AlN (Fm-3m) was studied in HSE06+D3(BJ), where its calculated band-gap energy equals 6.04 eV. In the lab, AlN (phase not stated) shows a band gap of 6.2 eV (extrapolated to 0 K, Varshni fit).
ordered Mg2Ge0.5Si0.5O4 (F-43m, #216) (on the lattice of Mg4PbSiO8) was studied in PBEsol, where its wavenumber of the lowest-lying optical phonon at the Brillouin zone centre (negative if imaginary) equals 158.2 cm^-1, its average electronic part of the relative permittivity equals 3.334, its orientationally averaged refractive index in the long-wavelength limit equals 1.826 and its double refraction (ne − no) equals 0.000.